DFT results

HSE06 run on InS [Pnnm] finished: valence band complexity factor Nv*K* from HSE06 = 2.3, smallest eigenvalue of the HSE06 hole effective mass tensor = 0.36 m₀, largest principal hole effective mass (HSE06) = 1.18 m₀, min[E_VB1(k) − E_VB2(k)] for the top two valence bands near the VBM (HSE06) = 0.51 eV, assured hole Fermi surface complexity factor (HSE06) = 2.3, assured hole DOS mass mdh calculated with the HSE06 hybrid functional = 1.00 m₀